Task: estimate the GGA-PBEsol result for Ir(111) with one in four surface atoms substituted by Cr (remark: the added element's arrangement is assumed).
Answer: d-band centre of top-layer Cr relative to the Fermi level -0.11 eV and d-band centre of top-layer Ir relative to the Fermi level -2.12 eV